DFT results

compound & system & method & remark & result \\
\hline
HF$_{2}$⁻-mediated Si–N bond scission in the SiBN model cluster Si(NH$_{2}$)$_{3}$-NHBH$_{2}$ in water & 3 further explicit waters, etchant at 1 mol/L, associative path & LC-ωPBE-D3(BJ)/SMD//B3LYP-D4 & this method missed its lab check & activation free energy ΔG‡ from the isolated reactants to TS1 at 25 °C (H transfer with formation of the Si-F bond) 57.9 kJ mol⁻¹; ΔG(separated reactants → intermediate adduct) at 25 °C 51.4 kJ mol⁻¹; ΔG‡ of the second TS (Si–N scission with H transfer, 25 °C) measured from the separated reactants 59.1 kJ mol⁻¹ \\
hydrolytic cleavage of the Si-C bond in aqueous SiF$_{3}$-CH$_{3}$ (a cluster representing a low-k OSG dielectric) & 1 further explicit water, in pure water, associative path & ωB97M-V/SMD//B3LYP-D4 & this method missed its lab check; a structure keeps a stray imaginary mode & ΔG‡(TS1) vs. separated reactants (Si–O formation, 25 °C) 33.3 kJ mol⁻¹ \\
aqueous-phase Si–N bond scission by F⁻/NH$_{4}$⁺ in the SiN_x model cluster Si(NH$_{2}$)F$_{2}$-N(SiH$_{3}$)$_{2}$ & 3 further explicit waters, etchant at 1 mol/L, its parts already together, associative path & r2SCAN-D4/SMD//B3LYP-D4 & this method missed its lab check; the vibrations don't confirm a saddle & ΔG‡(TS1) vs. separated reactants (Si–F formation, 25 °C) 28.5 kJ mol⁻¹ \\
OH⁻-mediated Si–O bond scission in the SiO$_{2}$ model cluster SiF$_{3}$-OSiH$_{3}$ in water & 1 further explicit water, etchant at 1 mol/L, associative path & ωB97M-V/SMD//B3LYP-D4 & this method missed its lab check; no saddle was found, so a constrained structure stands in for it; with so few waters the separated reactants lie too high, so the etchant seems too reactive & activation free energy ΔG‡ from the isolated reactants to TS1 at 25 °C (H transfer with formation of the Si-O bond) 28.4 kJ mol⁻¹ \\
aqueous oxidation of the Si-Si bond of SiH(OH)-SiH2 in the ring SiH(OH)(SiH2)3 (a cluster model of amorphous silicon) by H2O2 & 3 further explicit waters, etchant at 1 mol/L, multistep oxidation & LC-ωPBE-D3(BJ)/SMD//B3LYP-D4 & this method missed its lab check; in ωB97M-V/SMD it lies below a neighboring minimum, so is no barrier from that side & activation free energy ΔG‡ from the isolated reactants to TS1 at 25 °C (H transfer with formation of the Si-O bond) 61.0 kJ mol⁻¹ \\
the aqueous cleavage of the Ge-O bond of GeF3-OSi(OH)3 (a cluster model of a silicate of Ge) by HCl & 3 further explicit waters, etchant at 1 mol/L, its parts already together, associative path & ωB97M-V/SMD//B3LYP-D4 & this method missed its lab check; no saddle was found, so a constrained structure stands in for it & ΔG‡(TS1) vs. separated reactants (Ge–Cl formation, 25 °C) 19.1 kJ mol⁻¹ \\
reaction of HF with Ge(OH)F$_{2}$–SiH$_{3}$ (model compound for SiGe) that cleaves the Ge–Si linkage in aqueous solution & 3 further explicit waters, etchant at 1 mol/L, associative path & PBE0-D3(BJ)/SMD//B3LYP-D4 & this method missed its lab check; in ωB97M-V/SMD it lies below a neighboring minimum, so is no barrier from that side & activation free energy ΔG‡ from the isolated reactants to TS1 at 25 °C (H transfer with formation of the Ge-F bond) 23.7 kJ mol⁻¹ \\
oxidation of the In–As bond in the InAs cluster model In(OH)$_{2}$(H$_{2}$O)-AsH$_{2}$ by Br$_{2}$ in aqueous solution & 3 further explicit waters, etchant at 1 mol/L, multistep oxidation & PBE0-D3(BJ)/SMD//B3LYP-D4 & this method missed its lab check; no saddle was found, so a constrained structure stands in for it; includes the metal's uptake of water; the metal may hold too few waters & Gibbs free energy of the 1st TS referenced to reactants at infinite separation, As–Br forming and Br–Br cleaving, T = 25 °C 4.2 kJ mol⁻¹ \\